At the r2SCAN level, AlAs (F-43m) (under a constant hydrostatic pressure of 4 GPa, in shear on (111) along [11-2], other stresses relaxed, stress and strain counted from the hydrostatic state) shows a shortest Al–As bond length at peak stress among bonds present in the unstrained crystal of 2.41 Å and a largest separation of initially neighbouring aluminum and arsenic atoms at the highest stress reached of 2.48 Å.